DFT results

Compound & Space group & Functional & Remark & Formation energy referenced to the Cmcm phases of ZrRh and ZrRu [meV atom⁻¹] \\
\hline
Zr2RuRh & Amm2 & hybrid DFT (HSE06) & doubtful: the cell and its end members may not have kept one structure & -16.26 \\
Zr4Ru3Rh & Amm2 & RPA@r2SCAN & doubtful: the cell and its end members may not have kept one structure & 8.862 \\